Relaxed structures from a DFT study of randomly placed Rh atoms on Ru sites in Ru (P63/mmc); 25.0 per 100 lattice sites

They can include metastable forms, forms that only their symmetry keeps from distorting, and reference structures, such as a clean host or a free molecule. Many lattices were held, and may come from another functional. Learned potentials proposed many of the starting structures, and made any amorphous part.

A periodic cell (48 Rh and 144 Ru atoms), relaxed in PBEsol with the lattice free:
192
Lattice="5.3722 -9.3081 -8.492 10.7463 0.0012 8.4919 -5.3723 -9.3057 8.4894" pbc="T T T"
Ru 5.383 -10.858 -5.318
Ru 4.028 -8.526 -5.329
Ru 6.708 -8.531 -5.315
Ru 2.677 -12.411 -3.174
Ru 5.372 -12.414 -3.169
Rh 4.021 -10.096 -3.19
Rh 6.727 -10.087 -3.177
Ru 9.401 -10.088 -3.169
Ru 2.67 -7.755 -3.198
Rh 5.374 -7.738 -3.181
Ru 8.059 -7.749 -3.19
Rh 4.039 -5.432 -3.182
Ru 2.692 -15.512 -1.058
Ru 1.34 -13.171 -1.064
Ru 4.02 -13.187 -1.057
Ru 6.719 -13.178 -1.065
Ru 10.747 -10.869 -1.068
Ru 1.34 -8.541 -1.064
Ru 6.725 -8.529 -1.052
Ru 9.395 -8.527 -1.075
Rh 12.086 -8.521 -1.058
Rh 2.68 -6.206 -1.053
Ru 8.055 -6.206 -1.083
Ru 2.675 -10.862 -1.042
Ru 5.369 -10.852 -1.044
Ru 8.068 -10.858 -1.045
Ru 4.016 -8.536 -1.044
Ru 5.387 -6.194 -1.027
Rh 1.352 -3.888 -1.03
Ru 4.048 -3.858 -1.039
Rh 6.717 -14.721 1.041
Ru 5.373 -12.402 1.03
Ru 8.062 -12.409 1.043
Ru 4.029 -10.081 1.047
Ru 6.714 -10.088 1.04
Ru 5.364 -7.759 1.048
Rh 8.065 -7.752 1.049
Ru 0.006 -17.05 1.07
Ru 2.684 -17.049 1.081
Ru 1.341 -14.731 1.06
Ru 4.019 -14.736 1.054
Ru 0.006 -12.404 1.054
Ru 2.683 -12.416 1.058
Ru 10.741 -12.403 1.056
Ru 1.338 -10.07 1.061
Ru 9.416 -10.088 1.057
Ru 12.092 -10.09 1.096
Ru 14.761 -10.085 1.089
Ru 0.011 -7.756 1.063
Ru 2.691 -7.753 1.071
Ru 10.743 -7.764 1.071
Ru 13.428 -7.766 1.074
Ru 1.342 -5.435 1.087
Ru 4.024 -5.419 1.06
Ru 6.728 -5.422 1.061
Ru 9.403 -5.434 1.054
Ru -0.001 -3.1 1.089
Ru 2.702 -3.094 1.078
Ru 5.38 -3.103 1.056
Rh 1.345 -0.779 1.081
Ru 4.018 -17.83 3.194
Ru 0.004 -15.517 3.159
Ru 2.702 -15.505 3.187
Ru 5.365 -15.52 3.206
Rh 8.052 -15.53 3.192
Rh -1.335 -13.181 3.154
Ru 1.342 -13.172 3.163
Ru 4.02 -13.184 3.16
Rh 6.708 -13.184 3.191
Ru 9.418 -13.171 3.173
Ru 12.082 -13.188 3.197
Ru 0.007 -10.854 3.183
Ru 2.681 -10.854 3.166
Rh 5.36 -10.863 3.166
Ru 8.079 -10.861 3.163
Ru 10.74 -10.865 3.182
Ru 13.42 -10.86 3.175
Rh -1.345 -8.532 3.182
Ru 1.35 -8.528 3.164
Ru 4.019 -8.534 3.168
Rh 6.724 -8.521 3.174
Ru 9.416 -8.54 3.197
Ru 12.086 -8.53 3.187
Ru 0.015 -6.214 3.191
Ru 2.691 -6.2 3.15
Ru 5.367 -6.191 3.165
Ru 8.062 -6.201 3.186
Ru 10.738 -6.218 3.19
Ru 13.436 -6.223 3.185
Rh -1.345 -3.873 3.202
Ru 1.344 -3.873 3.173
Ru 4.032 -3.886 3.175
Ru 6.711 -3.894 3.174
Rh 9.395 -3.901 3.159
Ru 2.693 -1.549 3.185
Rh 5.373 -1.544 3.183
Ru 5.361 -17.063 5.294
Ru 8.065 -17.081 5.301
Ru 1.342 -14.732 5.297
Ru 4.035 -14.737 5.291
Ru 6.709 -14.744 5.323
Rh 9.398 -14.73 5.304
Ru 12.099 -14.732 5.313
Rh -2.675 -12.408 5.324
Ru 0.006 -12.396 5.318
Rh 2.676 -12.413 5.286
Ru 5.369 -12.404 5.304
Ru 8.062 -12.406 5.27
Ru 10.75 -12.402 5.295
Ru -1.34 -10.07 5.314
Ru 1.338 -10.073 5.289
Ru 4.031 -10.075 5.301
Rh 6.722 -10.084 5.299
Ru 9.414 -10.092 5.284
Ru 12.084 -10.083 5.304
Ru -2.687 -7.757 5.311
Ru -0.01 -7.772 5.319
Rh 2.689 -7.76 5.307
Ru 5.38 -7.752 5.299
Ru 8.059 -7.745 5.277
Ru 10.76 -7.749 5.291
Ru 9.404 -5.455 5.295
Ru 12.083 -5.452 5.286
Ru -1.347 -5.429 5.318
Rh 1.338 -5.414 5.307
Rh 4.04 -5.421 5.308
Ru 6.712 -5.438 5.298
Ru 2.7 -3.085 5.305
Ru 5.375 -3.106 5.315
Rh 8.049 -3.108 5.303
Rh 10.743 -3.104 5.302
Ru 6.704 -0.763 5.308
Ru 9.406 -17.825 7.438
Ru 5.366 -15.525 7.416
Ru 8.07 -15.537 7.429
Ru 10.738 -15.514 7.437
Ru 1.333 -13.189 7.435
Rh 4.031 -13.19 7.432
Rh 6.716 -13.181 7.415
Rh 9.402 -13.195 7.441
Ru -2.664 -10.853 7.432
Ru -0.013 -10.854 7.427
Rh 8.063 -10.857 7.437
Rh 2.688 -10.843 7.439
Ru 5.372 -10.848 7.442
Ru 10.761 -10.844 7.432
Rh -4.035 -8.519 7.425
Ru -1.349 -8.533 7.423
Ru 1.337 -8.526 7.419
Ru 4.042 -8.533 7.421
Rh 6.708 -8.53 7.44
Rh 9.42 -8.531 7.428
Ru -0.004 -6.209 7.419
Ru 2.69 -6.198 7.441
Ru 5.357 -6.209 7.428
Rh 8.065 -6.198 7.409
Ru 10.752 -6.215 7.414
Ru 4.042 -3.874 7.443
Ru 6.705 -3.884 7.434
Rh 9.398 -3.887 7.449
Rh 10.748 -1.555 7.436
Rh 8.049 -1.546 7.437
Rh 6.722 -14.744 9.547
Ru 2.676 -12.407 9.549
Ru 5.364 -12.396 9.538
Ru -1.341 -10.076 9.543
Ru 1.331 -10.086 9.533
Ru 4.047 -10.074 9.536
Rh 2.7 -7.769 9.539
Ru 4.039 -5.422 9.545
Ru 9.408 -14.751 9.558
Ru 8.059 -12.392 9.565
Ru 6.724 -10.073 9.566
Ru 9.4 -10.085 9.564
Rh -0.012 -7.759 9.554
Ru 5.374 -7.758 9.566
Ru 8.052 -7.768 9.574
Rh 6.704 -5.435 9.564
Rh 9.418 -5.436 9.575
Ru 8.051 -3.091 9.567
Rh 6.724 -13.185 11.664
Ru 8.059 -10.852 11.67
Rh 2.686 -10.839 11.662
Rh 5.373 -10.839 11.667
Ru 1.335 -8.532 11.699
Ru 4.04 -8.527 11.69
Ru 6.719 -8.524 11.675
Ru 5.378 -6.211 11.681
Ru 8.046 -6.214 11.703
Ru 4.034 -10.061 13.807
Ru 6.727 -10.066 13.787
Ru 5.375 -7.768 13.788

A periodic cell (48 Rh and 144 Ru atoms), relaxed in PBEsol with the lattice free:
192
Lattice="-8.0587 9.3108 -4.253 -2.6842 4.6507 12.7454 10.7458 9.3109 -0.0015" pbc="T T T"
Ru -6.711 8.537 -3.211
Rh -5.374 10.86 -3.18
Rh -2.682 10.86 -3.199
Ru -4.037 13.199 -3.202
Rh -1.338 13.202 -3.212
Rh 0.006 15.515 -3.194
Ru 2.697 15.517 -3.192
Rh 1.34 17.843 -3.17
Ru -4.037 5.419 -1.051
Rh -1.34 5.44 -1.058
Ru 1.36 5.425 -1.053
Rh -5.365 7.763 -1.063
Ru -2.684 7.774 -1.058
Ru -0.002 7.772 -1.054
Ru 2.694 7.754 -1.074
Rh -6.734 10.094 -1.059
Ru 1.342 10.084 -1.06
Ru 4.035 10.09 -1.087
Ru 6.709 10.1 -1.059
Ru -5.379 12.432 -1.053
Ru 0.007 12.404 -1.052
Ru 2.683 12.415 -1.053
Ru 5.384 12.407 -1.054
Ru 1.354 14.747 -1.072
Rh -1.342 14.755 -1.052
Ru 2.677 17.059 -1.067
Ru -4.008 10.083 -1.039
Ru -1.348 10.086 -1.043
Rh -2.697 12.403 -1.044
Ru 8.044 12.419 -1.048
Ru 4.024 14.737 -1.038
Ru 0.016 17.063 -1.05
Ru 0.022 6.198 1.043
Ru 5.362 6.204 1.047
Ru 1.346 8.536 1.044
Rh 4.043 8.53 1.047
Ru 2.675 10.876 1.037
Ru 5.381 10.869 1.034
Ru 2.688 15.515 1.042
Ru 5.362 15.51 1.044
Ru -1.333 17.837 1.028
Ru -0.004 1.55 1.077
Ru -1.339 3.873 1.07
Ru 1.351 3.89 1.072
Rh -2.683 6.214 1.053
Ru 2.685 6.195 1.061
Rh -6.72 8.53 1.083
Ru -4.025 8.539 1.071
Ru -1.339 8.541 1.051
Ru 6.711 8.535 1.058
Ru 0.001 10.85 1.058
Ru -8.06 10.857 1.081
Ru -5.37 10.863 1.067
Ru -2.678 10.866 1.075
Ru 8.069 10.869 1.051
Ru -6.716 13.199 1.056
Ru -4.037 13.186 1.074
Ru -1.351 13.19 1.082
Ru 1.356 13.189 1.058
Ru 4.03 13.184 1.051
Ru 6.711 13.181 1.054
Ru -2.685 15.509 1.055
Rh 0.004 15.518 1.082
Ru 1.336 17.847 1.06
Ru 0.007 3.095 3.193
Rh -4.04 5.423 3.197
Rh -1.337 5.413 3.192
Ru 1.363 5.428 3.19
Ru 4.016 5.436 3.181
Ru 2.692 7.742 3.178
Ru 5.361 7.749 3.189
Ru -5.36 7.761 3.182
Ru -2.693 7.779 3.169
Rh 0.005 7.753 3.168
Ru -6.713 10.08 3.195
Ru -4.025 10.079 3.177
Ru -1.345 10.085 3.175
Ru 1.353 10.088 3.181
Rh 4.022 10.092 3.165
Rh 6.731 10.097 3.157
Ru 9.4 10.09 3.18
Ru -8.062 12.408 3.17
Ru -5.374 12.416 3.169
Ru -2.679 12.413 3.176
Ru 0.002 12.418 3.169
Ru 2.679 12.404 3.172
Ru 5.379 12.407 3.163
Ru 8.066 12.413 3.163
Ru -4.028 14.748 3.151
Ru -1.337 14.726 3.198
Ru 1.348 14.737 3.201
Rh 4.028 14.743 3.174
Rh -2.686 17.058 3.181
Ru 0.011 17.067 3.195
Ru 2.671 17.068 3.197
Ru 1.364 19.389 3.185
Ru -1.348 3.883 5.324
Ru -2.686 6.195 5.325
Ru 0.003 6.187 5.333
Ru 2.684 6.209 5.309
Rh -4.037 8.53 5.316
Rh -1.328 8.534 5.307
Ru 1.344 8.535 5.305
Rh 4.014 8.529 5.312
Ru -8.037 10.856 5.291
Ru -5.381 10.864 5.289
Ru -2.682 10.877 5.296
Ru 0.011 10.866 5.263
Ru 2.671 10.872 5.308
Rh 5.377 10.852 5.322
Rh 8.069 10.86 5.313
Rh -9.398 13.2 5.303
Ru -6.718 13.178 5.29
Rh -4.032 13.18 5.297
Ru -1.336 13.186 5.296
Ru 1.336 13.176 5.298
Rh 4.032 13.2 5.31
Ru 6.722 13.199 5.326
Rh -5.373 15.519 5.291
Ru -2.664 15.51 5.327
Ru -0.003 15.513 5.298
Ru 2.688 15.523 5.322
Ru 5.373 15.514 5.339
Ru -1.341 17.831 5.321
Ru 1.349 17.835 5.296
Ru 4.026 17.844 5.297
Rh -4.036 17.851 5.306
Rh -0.004 20.165 5.314
Ru -1.345 5.428 7.425
Ru 1.342 5.427 7.424
Ru -5.383 7.749 7.43
Ru -2.677 7.748 7.433
Ru 0.014 7.738 7.429
Ru 2.667 7.756 7.42
Rh -6.702 10.077 7.411
Ru -4.023 10.102 7.418
Rh -1.359 10.085 7.427
Rh 1.354 10.079 7.439
Ru 4.01 10.1 7.441
Rh 6.711 10.079 7.45
Ru -8.079 12.406 7.424
Ru -5.361 12.413 7.418
Ru -2.688 12.427 7.433
Rh 0.003 12.422 7.429
Ru 2.695 12.424 7.445
Ru 8.059 12.413 7.422
Rh -6.719 14.727 7.415
Ru -4.008 14.731 7.425
Ru -1.347 14.727 7.435
Ru 1.353 14.739 7.435
Ru 4.028 14.734 7.446
Ru 6.716 14.751 7.435
Ru -5.368 17.082 7.435
Ru -2.688 17.062 7.432
Rh -0.002 17.067 7.42
Ru 2.694 17.059 7.42
Ru -1.333 19.379 7.432
Ru 1.346 19.409 7.413
Ru 0.011 21.713 7.445
Ru 5.364 12.412 7.455
Ru -2.681 6.2 9.524
Rh -4.034 8.522 9.535
Ru 4.036 13.206 9.55
Ru 6.713 13.189 9.524
Ru 5.361 15.514 9.55
Ru -0.008 6.197 9.553
Rh -1.325 8.535 9.557
Ru 1.336 8.522 9.573
Rh -8.067 10.86 9.554
Rh -5.373 10.869 9.559
Ru -2.672 10.876 9.557
Ru -0.002 10.861 9.59
Ru 2.691 10.875 9.57
Ru 5.363 10.852 9.56
Ru -6.726 13.181 9.554
Rh -4.018 13.187 9.56
Ru -1.335 13.19 9.572
Ru 1.34 13.172 9.564
Ru -2.676 15.508 9.558
Ru -0.008 15.522 9.561
Ru 2.699 15.52 9.552
Ru -1.341 17.822 9.579
Rh 1.342 17.839 9.568
Ru 4.036 17.83 9.567
Ru -1.347 5.423 11.683
Rh -2.676 7.747 11.712
Ru 0.008 7.757 11.686
Ru 1.339 10.084 11.68
Ru 4.023 10.082 11.668
Ru 2.686 12.412 11.672
Rh 5.378 12.407 11.655
Rh 6.732 14.741 11.659

A periodic cell (48 Rh and 144 Ru atoms), relaxed in PBEsol with the lattice free:
192
Lattice="1.3386 -2.3166 12.7479 -12.0926 -6.9807 -0.0007 6.7162 -11.6314 -4.2605" pbc="T T T"
Ru -5.396 -17.061 -3.21
Rh -2.694 -17.055 -3.194
Ru -4.027 -14.733 -3.192
Ru -1.348 -14.724 -3.209
Rh 1.34 -14.728 -3.186
Ru -0.014 -12.399 -3.203
Ru 2.689 -12.395 -3.194
Ru 5.376 -12.406 -3.204
Ru 4.037 -10.091 -3.2
Ru -4.035 -17.825 -1.069
Ru -5.376 -15.513 -1.085
Ru -2.676 -15.514 -1.069
Ru -0.005 -15.511 -1.061
Rh -6.712 -13.182 -1.084
Ru -4.031 -13.18 -1.094
Rh -1.354 -13.173 -1.069
Ru 1.341 -13.17 -1.061
Ru 4.02 -13.178 -1.07
Ru -8.082 -10.855 -1.061
Ru -5.377 -10.852 -1.067
Ru -2.7 -10.855 -1.06
Ru 0.018 -10.857 -1.053
Ru 2.689 -10.853 -1.061
Rh 5.369 -10.861 -1.07
Ru -6.729 -8.529 -1.067
Ru 4.028 -8.533 -1.06
Ru -2.692 -6.212 -1.053
Ru 2.678 -6.2 -1.056
Rh -4.033 -8.538 -1.027
Ru -1.348 -8.522 -1.043
Ru 1.322 -8.523 -1.032
Ru 0 -6.214 -1.044
Ru 1.347 -3.866 -1.042
Ru -5.383 -17.061 1.05
Ru -2.684 -17.058 1.038
Rh -4.027 -14.739 1.026
Ru 2.687 -12.404 1.036
Ru 5.381 -12.406 1.048
Ru -6.725 -10.07 1.042
Ru 2.688 -7.753 1.043
Ru -6.723 -14.752 1.068
Ru -1.332 -14.727 1.052
Ru 1.331 -14.723 1.068
Rh -8.071 -12.408 1.061
Rh -5.37 -12.397 1.055
Ru -2.683 -12.398 1.057
Ru 0.001 -12.403 1.059
Ru -9.407 -10.07 1.06
Ru -4.037 -10.073 1.081
Ru -1.345 -10.087 1.052
Ru 1.347 -10.074 1.05
Ru 4.032 -10.071 1.067
Ru -10.749 -7.753 1.055
Ru -8.054 -7.757 1.06
Ru -5.379 -7.759 1.061
Ru -2.695 -7.753 1.066
Ru -0.01 -7.752 1.051
Ru -6.709 -5.434 1.075
Ru -4.028 -5.434 1.053
Ru -1.338 -5.435 1.057
Ru 1.339 -5.428 1.056
Ru -2.679 -3.094 1.061
Ru 0.002 -3.092 1.058
Ru -1.343 -17.828 3.147
Ru 2.678 -15.511 3.149
Rh -4.038 -17.832 3.16
Ru -5.394 -15.523 3.185
Rh -2.671 -15.502 3.181
Ru -0.007 -15.507 3.152
Ru -6.727 -13.185 3.184
Rh -4.045 -13.171 3.192
Ru -1.318 -13.179 3.168
Ru 1.335 -13.164 3.164
Rh 4.031 -13.181 3.17
Ru 6.719 -13.176 3.165
Ru -8.073 -10.863 3.181
Ru -5.385 -10.863 3.197
Ru -0.004 -10.864 3.169
Ru 2.687 -10.853 3.173
Ru -2.693 -10.844 3.154
Ru 5.371 -10.84 3.178
Ru -9.41 -8.525 3.175
Rh -6.718 -8.527 3.189
Ru -4.02 -8.527 3.19
Ru -1.367 -8.523 3.172
Rh 1.335 -8.525 3.183
Ru 4.033 -8.528 3.168
Ru -8.075 -6.197 3.191
Ru -5.37 -6.201 3.184
Ru -2.687 -6.218 3.177
Ru -0.01 -6.206 3.168
Ru 2.701 -6.198 3.187
Rh -4.036 -3.876 3.197
Rh -1.331 -3.878 3.182
Ru 1.337 -3.868 3.159
Ru 0.015 -1.553 3.186
Ru -4.043 -19.382 5.327
Ru -5.374 -17.064 5.291
Rh -2.702 -17.064 5.326
Rh -0.002 -17.055 5.306
Rh -6.726 -14.725 5.3
Ru -4.019 -14.728 5.297
Ru -1.338 -14.722 5.306
Rh 1.342 -14.719 5.282
Rh 4.018 -14.733 5.313
Ru -8.05 -12.404 5.309
Ru -5.397 -12.408 5.316
Rh -2.683 -12.408 5.292
Ru 0.011 -12.403 5.288
Ru 2.688 -12.385 5.287
Ru 5.376 -12.39 5.296
Rh -9.404 -10.075 5.297
Ru -6.715 -10.08 5.315
Ru -4.052 -10.08 5.306
Rh -1.338 -10.069 5.3
Ru 1.347 -10.081 5.301
Ru 4.022 -10.08 5.282
Ru -5.366 -7.756 5.306
Ru 2.678 -7.752 5.318
Ru -10.752 -7.744 5.279
Ru -8.064 -7.744 5.315
Ru -2.696 -7.744 5.318
Ru -0.012 -7.743 5.318
Ru -6.724 -5.428 5.291
Ru -4.019 -5.431 5.306
Ru -1.353 -5.433 5.314
Rh 1.332 -5.435 5.301
Ru -2.68 -3.102 5.323
Ru 0.001 -3.089 5.329
Ru -4.034 -17.829 7.445
Ru -1.353 -17.81 7.441
Rh -5.375 -15.512 7.431
Ru -2.681 -15.516 7.442
Ru 2.678 -15.501 7.438
Ru -6.742 -13.17 7.432
Rh -4.045 -13.172 7.433
Rh -1.341 -13.171 7.428
Rh 1.345 -13.184 7.426
Ru 4.036 -13.183 7.427
Ru 6.708 -13.19 7.434
Ru -8.062 -10.853 7.427
Ru -5.392 -10.854 7.431
Ru -2.699 -10.835 7.414
Ru -0.008 -10.846 7.413
Rh 2.676 -10.835 7.405
Rh 5.377 -10.848 7.415
Rh -9.421 -8.526 7.444
Ru -6.722 -8.532 7.422
Ru -4.034 -8.54 7.405
Ru -1.356 -8.534 7.429
Ru 1.329 -8.523 7.406
Ru 4.006 -8.514 7.422
Rh -5.38 -6.191 7.407
Ru -2.69 -6.198 7.421
Ru -0.01 -6.197 7.43
Ru 2.694 -6.199 7.415
Ru -1.34 -3.878 7.395
Ru 1.343 -3.882 7.449
Ru -0.011 -15.509 7.452
Ru -6.713 -14.727 9.546
Ru -6.743 -10.073 9.542
Rh -4.04 -10.064 9.544
Rh -1.345 -10.07 9.541
Ru -2.688 -7.733 9.543
Ru -0.02 -7.742 9.544
Rh -1.347 -5.439 9.536
Ru 1.343 -5.434 9.541
Ru -5.378 -17.047 9.57
Ru -4.035 -14.732 9.56
Ru -1.346 -14.715 9.553
Rh -8.07 -12.389 9.561
Ru -5.398 -12.412 9.575
Rh -2.699 -12.406 9.565
Ru 0.01 -12.407 9.595
Rh 2.684 -12.409 9.576
Ru -9.401 -10.064 9.571
Rh 1.321 -10.064 9.561
Rh 4.032 -10.067 9.576
Ru -8.074 -7.751 9.558
Rh -5.37 -7.751 9.562
Rh 2.669 -7.73 9.561
Ru -4.033 -5.431 9.563
Rh 0.004 -3.092 9.558
Ru -8.062 -10.855 11.703
Ru -9.43 -8.517 11.681
Rh -6.726 -8.525 11.678
Ru -4.032 -8.522 11.712
Ru -5.383 -6.191 11.698
Rh -2.705 -6.19 11.689
Rh 0.004 -6.199 11.696
Ru -1.351 -3.852 11.727
Ru 1.339 -3.864 11.691
